When strained Ge(100) (ε = −3%) with CH$_{3}$SeH adsorbed at a Ge–Ge surface dimer is calculated with PySCF (PBE-D3), the molecular adsorption energy (positive if bound) is 0.966 eV, the H-shift barrier is 0.0299 eV, the dissociative binding energy is 2.26 eV and the energy of the intact adsorbate relative to the dissociated state is 1.30 eV. When (CH3)2PH on a Ge–Ge dimer of Si(100) is calculated with Serenity (CCSD(T)-in-PBE projector embedding), the molecular adsorption energy (positive if bound) is 1.55 eV, the H-shift barrier is 0.976 eV, the dissociative binding energy is 2.50 eV and the energy of the intact adsorbate relative to the dissociated state is 0.952 eV. When the CH$_{3}$SH molecule on a germanium surface dimer of a (100)-oriented silicon substrate is calculated with CCSD(T) embedded in MP2, the molecular adsorption energy (positive if bound) is 0.873 eV, the H-shift barrier is 0.283 eV, the dissociative binding energy is 2.39 eV and the energy of the intact adsorbate relative to the dissociated state is 1.52 eV. We ran PySCF (PBE0-D3) on CH$_{3}$NH$_{2}$ at a Ge–Si heterodimer on −3%-strained Si(100) and found that its molecular adsorption energy (positive if bound) is 1.29 eV, its H-shift barrier is 0.982 eV, its dissociative binding energy is 1.95 eV and its energy of the intact adsorbate relative to the dissociated state is 0.659 eV. We ran Serenity (CCSD(T)-in-PBE projector embedding) on the AsH$_{3}$ molecule on a germanium surface dimer of a (100)-oriented silicon substrate and found that its molecular adsorption energy (positive if bound) is 0.743 eV, its H-shift barrier is 0.611 eV, its dissociative binding energy is 2.60 eV and its energy of the intact adsorbate relative to the dissociated state is 1.86 eV.